Crystal & Case & Method & Remark & Initial-state energy referenced to the neutral site and a free hydrogen atom [eV] \\
\hline
vacant O site near the interface of SiO2 on 4H-SiC (0001) and (000-1) & 5.2 Å into the amorphous SiO2 from interface 1, the Si face, (0001), of 4H-SiC against SiO2, total charge 0, reaction: Si-Si + a free H atom → Si• + H-Si, or a bridge of H & r2SCAN & one path at one site in one model; the start is hardly a minimum; not checked against measurements & -0.06 \\
vacant O site near the interface of SiO2 on both polar faces of Al0.25Ga0.75N & 5.9 Å into the amorphous SiO2 from interface 1, the metal face, (0001), of Al0.25Ga0.75N against SiO2, total charge 0, reaction: among the atoms of Si-Si + a free H atom, a step that forms Si-H & r²SCAN+rVV10 & one path at one site in one model; the start was held apart, and is no minimum; not checked against measurements & -0.13 \\